{"formula": "NpRh2Ge2", "sg": "I4/mmm", "xc": "PBEsol", "electronic density of states near the Fermi level (within about 0.4 eV) [states/eV per atom]": 1.659, "spin polarization ratio near the Fermi energy [%]": 69.88, "maximum spin magnetic moment on a single atom [Bohr magnetons]": 3.631}
{"formula": "Hf2Ni2Si3 (hafnium nickel silicide)", "sg": "P21/m", "case": "neutral Ni self-interstitial, 28-atom cell", "xc": "vdW-DF2", "electronic density of states near the Fermi level (within about 0.4 eV) [states/eV per atom]": 0.400}
{"formula": "In3N2P", "sg": "P3m1", "case": "neutral N vacancy (site 2 of 4), 36-atom cell", "xc": "r2SCAN", "electronic density of states near the Fermi level (within about 0.4 eV) [states/eV per atom]": 0.132}
{"formula": "Cu4Rh2Ti5Al", "sg": "I4mm", "xc": "PBEsol", "electronic density of states near the Fermi level (within about 0.4 eV) [states/eV per atom]": 0.990, "spin polarization ratio near the Fermi energy [%]": -0.04, "maximum spin magnetic moment on a single atom [Bohr magnetons]": 0.561}